Compound & System & Theory & Remark & Formation energy from the neutral site as built (charge 0) [eV] & Formation energy from the neutral site as built (charge -1) [eV] \\
\hline
a regular Si atom (as a self-trapping site) near the interface of amorphous HfO2 on amorphous SiO2 & 2.9 Å into the amorphous SiO2 from interface 1, at a site bonded to 4 O, Fermi level at the VBM of amorphous HfO2 & HISS & one site in one model; not checked against measurements & 0.00 & 7.02 \\